With DFT (LDA), we obtain for YGa₃Al₂ (P-3m1, no. 164) (remark: doubtful: it includes the strain energy of another functional's geometry) a ΔH_f of -0.36 eV atom⁻¹.
With DFT-PBEsol, we obtain for Rb₃NbSe₂Te₂ (Fmm2, no. 42) a ΔH_f of -0.91 eV atom⁻¹.
Calculations on Sc₅In₄Ga (P4/mmm, no. 123) with DFT-r2SCAN yield a ΔH_f of -0.57 eV atom⁻¹.
With DFT-HSE06, we obtain for VW₃Cr₄ (P4/mmm, no. 123) (remark: doubtful: it includes the strain energy of another functional's geometry) a ΔH_f of 0.45 eV atom⁻¹.